First-principles data

| Compound | Symmetry | System | Method | Remark | Result |
|---|---|---|---|---|---|
| Nb₄N₃ | I4/mmm, tetragonal | interstitial Ir diffusion | r2SCAN | not checked against measurements | migration energy in the (001) plane 3.42 eV; upper bound on the 3D migration barrier 4.05 eV; solution energy at the highest saddle point, relative to bulk Ir 7.99 eV |
| HZO (HfZrO₄) | Pc, monoclinic | La–Ti defect pair (La(Zr)–Ti(Hf)), polar orthorhombic phase, Hf and Zr in alternate (001) planes, charge -2, spin 1/2, about C1 symmetry, nucleus: Ti with 7 O at 1.92 to 2.48 Å, part of the defect and with the most spin | r2SCAN on HSE06 geometries | transition-metal guests' couplings missed their lab check; the orbital term is left out, and may be large; in a test radical the isotropic part was over 25% off the all-electron value | dipolar hyperfine constant T for ⁴⁷Ti (A∥ = a_iso + 2T) 14.9 MHz |
| theta-aluminium oxide | - | interstitial La diffusion, path: the lowest for long-range travel along one line, charge +3 | HSE06 | a rival form or path lies close; not checked against measurements | lowest eigenvalue of the saddle-point elastic dipole tensor relative to the orientation-averaged ground state (positive for lattice expansion) -4.9 eV; middle eigenvalue of ΔP = P_saddle − ⟨P_ground state⟩, with ⟨ ⟩ the average over orientations (positive for lattice expansion) 5.6 eV; largest eigenvalue of ΔP_ij = P_ij(saddle) − ⟨P_ij(ground state)⟩ averaged over orientations (positive for lattice expansion) 21.4 eV |
| Mg substituting for W at the (211) twin boundary in C11b WSi₂ | - | areal solute density 1/0.85 nm⁻² | PBEsol | not checked against measurements | change in ideal work of separation per segregant atom, Rice-Wang thermodynamic model, segregant at its most favourable site on either fracture surface (negative if embrittling) -2.12 eV |